Computed values

Task: estimate the r2SCAN result for interstitial H in a-InGaZnO₄ at a reduced density of 4.75 g/cm³ (defect charge -1, In–H bond of 1.75 Å, H to nearest O 2.77 Å) (remark: a learned potential made the glass; this method's wavenumbers just missed their lab check).
Answer: wavenumber of the stiffest harmonic H mode 1660 cm^-1 and Bader charge of H -0.38 e

Task: estimate the r2SCAN result for interstitial H in amorphous Ga-Zn-O with an Ga/Zn atomic ratio of 1/5 (H attached to Zn (1.77 Å) and a second Zn (1.78 Å), 2.58 Å from the closest O, charge state q = -1) (remark: a learned potential made the glass; this method's wavenumbers just missed their lab check).
Answer: wavenumber of the stiffest harmonic H mode 1370 cm^-1 and Bader charge of H -0.47 e

Task: estimate the r2SCAN result for interstitial H in amorphous In-Zn-O with an In/Zn atomic ratio of 5/1 (-1 charge state, H coordinated by three In (1.87, 1.94, 2.33 Å) and 2.37 Å from the closest O) (remark: a learned potential made the glass; this method's wavenumbers just missed their lab check).
Answer: wavenumber of the stiffest harmonic H mode 1387 cm^-1 and Bader charge of H -0.43 e

Q: What does r2SCAN give for interstitial H in amorphous Ga-Zn-O with an Ga/Zn atomic ratio of 1/1 (charge state -1, H bonded to Ga (1.55 Å) and Zn (2.11 Å), closest O 2.31 Å away from H) (remark: a learned potential made the glass; this method's wavenumbers just missed their lab check)?
A: The wavenumber of the stiffest harmonic H mode is 1990 cm^-1 and the Bader charge of H is -0.41 e.

Q: What does r2SCAN give for one H trapped in an O vacancy in amorphous Ga₂O₃ (H attached to Ga (1.68 Å) and a second Ga (1.71 Å), 2.48 Å from the closest O, charge state q = +1) (remark: a learned potential made the glass; this method's wavenumbers just missed their lab check)?
A: The wavenumber of the stiffest harmonic H mode is 1690 cm^-1 and the Bader charge of H is -0.49 e.

Task: estimate the r2SCAN result for the V_O+H complex in a-InZnO with In:Zn = 1:2 (H attached to Zn (1.61 Å) and a second Zn (1.87 Å), 2.53 Å from the closest O, charge state q = -1) (remark: a learned potential made the glass; this method's wavenumbers just missed their lab check).
Answer: wavenumber of the stiffest harmonic H mode 1572 cm^-1 and Bader charge of H -0.44 e

Q: What does r2SCAN give for H_i in a-In-Ga-Zn-O (In:Ga:Zn = 2:3:1) (H attached to In (1.79 Å) and a second In (2.06 Å), 2.49 Å from the closest O, charge state q = -1) (remark: a learned potential made the glass; this method's wavenumbers just missed their lab check)?
A: The wavenumber of the stiffest harmonic H mode is 1640 cm^-1 and the Bader charge of H is -0.43 e.

Task: estimate the r2SCAN result for V_O containing one H in amorphous In_1Ga_1Zn_2O_x (H attached to Zn (1.60 Å) and a second Zn (1.75 Å), 2.58 Å from the closest O, charge state q = -1) (remark: a learned potential made the glass; this method's wavenumbers just missed their lab check).
Answer: wavenumber of the stiffest harmonic H mode 1720 cm^-1 and Bader charge of H -0.46 e

Q: What does r2SCAN give for V_O containing one H in amorphous In_1Ga_3Zn_2O_x (charge state +1, H bonded to Ga (1.71 Å) and Zn (1.72 Å), closest O 2.65 Å away from H) (remark: a learned potential made the glass; this method's wavenumbers just missed their lab check)?
A: The wavenumber of the stiffest harmonic H mode is 1514 cm^-1 and the Bader charge of H is -0.46 e.

Q: What does r2SCAN give for H_i in a-In-Ga-Zn-O (In:Ga:Zn = 4:2:3) (charge state q = -1, H with one Zn neighbor at 1.63 Å, In neighbors at 1.92 and 2.40 Å and the closest O 2.30 Å away) (remark: a learned potential made the glass; this method's wavenumbers just missed their lab check)?
A: The wavenumber of the stiffest harmonic H mode is 1655 cm^-1 and the Bader charge of H is -0.45 e.

Q: What does r2SCAN give for interstitial H in amorphous In-Ga-Zn oxide (In:Ga:Zn = 4:1:1) (charge -1, with H bonded to Zn at 1.75 Å, In at 1.84 Å, and 2.51 Å from the nearest O) (remark: a learned potential made the glass; this method's wavenumbers just missed their lab check)?
A: The wavenumber of the stiffest harmonic H mode is 1588 cm^-1 and the Bader charge of H is -0.43 e.

Task: estimate the r2SCAN result for V_O containing one H in amorphous In_1Ga_2Zn_1O_x (charge -1, with H bonded to Ga at 1.60 Å, Zn at 1.92 Å, In at 2.43 Å, and 2.37 Å from the nearest O) (remark: a learned potential made the glass; this method's wavenumbers just missed their lab check).
Answer: wavenumber of the stiffest harmonic H mode 1710 cm^-1 and Bader charge of H -0.45 e

Q: What does r2SCAN give for one H trapped in an O vacancy in amorphous In₂O₃ (H attached to In (1.83 Å) and a second In (2.20 Å), 2.83 Å from the closest O, charge state q = +1) (remark: a learned potential made the glass; this method's wavenumbers just missed their lab check)?
A: The wavenumber of the stiffest harmonic H mode is 1432 cm^-1 and the Bader charge of H is -0.42 e.

Q: What does r2SCAN give for interstitial H in amorphous Ga-Zn-O with an Ga/Zn atomic ratio of 5/1 (charge state -1, H bonded to Zn (1.68 Å) and Ga (1.73 Å), closest O 2.53 Å away from H) (remark: a learned potential made the glass; this method's wavenumbers just missed their lab check)?
A: The wavenumber of the stiffest harmonic H mode is 1465 cm^-1 and the Bader charge of H is -0.46 e.

Task: estimate the r2SCAN result for H_i in a-In-Ga-Zn-O (In:Ga:Zn = 2:1:1) (H attached to In (1.90 Å) and a second In (1.98 Å), 2.52 Å from the closest O, charge state q = -1) (remark: a learned potential made the glass; this method's wavenumbers just missed their lab check).
Answer: wavenumber of the stiffest harmonic H mode 1237 cm^-1 and Bader charge of H -0.41 e

Q: What does r2SCAN give for V_O containing one H in amorphous In_3Al_1Zn_2O_x (charge state -1, H bonded to In (1.80 Å) and Zn (1.81 Å), closest O 2.32 Å away from H) (remark: a learned potential made the glass; this method's wavenumbers just missed their lab check)?
A: The wavenumber of the stiffest harmonic H mode is 1677 cm^-1 and the Bader charge of H is -0.46 e.